Computed values

With r2SCAN, we obtain for interstitial Ni at the Frank partial of interstitial type in Si (Fd-3m) (Burgers vector 1/3⟨111⟩, line along ⟨110⟩, fault plane (111), core structure: 5/7 ring, with every atom fourfold, one defect per 15.4 Å of line) a shortest interatomic distance from Ni in the bulk crystal (charge state 0) of 2.29 Å, a Lowdin charge of Ni, bulk defect in charge state 0 of 0.51 e and a bulk defect relaxation volume (q = 0) of 4.3 Å³.

Calculations on Ni on W's site at the 1/2⟨111⟩ screw dislocation in W (Im-3m) (b = 1/2⟨111⟩, ξ ∥ ⟨111⟩, defect repeated periodically every 8.2 Å along the line) with PBEsol yield a distance between Ni and its closest neighboring atom at the core of 2.59 Å, a Löwdin atomic charge of Ni at the dislocation core of 0.45 e, a distance r from the core center, most stable site of 1.6 Å and a percentage excess in Voronoi volume at its preferred site in the pristine core of 3.4 %.

Calculations on Ni on Ge's site at the 30° Shockley partial in Ge (Fd-3m) (Burgers vector 1/6⟨112⟩, line along ⟨110⟩, glide plane (111), core structure: glide set, with its core atoms paired along the line, one defect per 16.1 Å of line) with r2SCAN yield a distance between Ni and its closest neighboring atom at the core, charge -2 of 2.28 Å, a Loewdin partial charge of the nickel atom at the dislocation core, for overall defect charge -2 of 0.54 e, a separation between the most favourable binding site and the centre of the dislocation core in charge state -2 of 2.1 Å and an excess Voronoi cell volume in the defect-free core at its preferred segregation site (charge state -2) of 8.5 %.

With r2SCAN, we obtain for Ni on Si's site at the Si core of the basal 90° Shockley partial in C1 Si1 (P63mc) (4H polytype, Burgers vector 1/3⟨1-100⟩, line along ⟨11-20⟩, glide plane (0001), core structure: glide set, with the double-period reconstruction, one defect per 12.3 Å of line) a shortest interatomic distance from Ni in the bulk crystal (charge state -1) of 1.97 Å, a Lowdin charge of Ni, bulk defect in charge state -1 of 1.12 e and a Hirshfeld moment on the Ni atom in the bulk crystal (q = -1) of 1.58 μB.

With PBEsol, we obtain for Ni on Rh's site at the 1/2⟨110⟩ edge dislocation in Rh (Fm-3m) (b = 1/2⟨110⟩, line direction ⟨112⟩, slip plane (111), defect spacing of 9.3 Å along the line) a shortest interatomic distance to Ni in the bulk crystal of 2.66 Å and a Löwdin charge of Ni in the bulk of 0.41 e.

Calculations on interstitial Ni at the P core of the 30° Shockley partial in Ga1 P1 (F-43m) (Burgers vector 1/6⟨112⟩, line along ⟨110⟩, glide plane (111), core structure: glide set, with its core atoms paired along the line, one defect per 15.4 Å of line) with r2SCAN yield a distance between Ni and its closest neighboring atom at the core, charge -1 of 2.14 Å, a Loewdin partial charge of the nickel atom at the dislocation core, for overall defect charge -1 of 0.65 e, a Hirshfeld magnetic moment of Ni at the dislocation core in charge state -1 of 0.63 μB, a separation between the most favourable binding site and the centre of the dislocation core in charge state -1 of 0.7 Å and an excess Voronoi cell volume in the defect-free core at its preferred segregation site (charge state -1) of 1.3 %.

With r2SCAN, we obtain for interstitial Ni at the threading screw (c-type) dislocation in Ga1 N1 (P63mc) (b = [0001], u = [0001], lowest-energy core of those found, linear defect density 1/(10.4 Å)) a distance between Ni and its closest neighboring atom at the core, charge +1 of 1.77 Å, a Loewdin partial charge of the nickel atom at the dislocation core, for overall defect charge +1 of 0.86 e, a Hirshfeld magnetic moment of Ni at the dislocation core in charge state +1 of 0.46 μB, a separation between the most favourable binding site and the centre of the dislocation core in charge state +1 of 0.2 Å and an excess Voronoi cell volume in the defect-free core at its preferred segregation site (charge state +1) of 0.2 %.

Calculations on Ni on Ru's site at the prismatic ⟨a⟩ edge dislocation in Ru (P63/mmc) (b = 1/3⟨11-20⟩, line direction [0001], slip plane (1-100), one defect per 8.5 Å of dislocation line) with PBEsol yield a shortest interatomic distance to Ni in the bulk crystal of 2.62 Å and a Löwdin charge of Ni in the bulk of 0.43 e.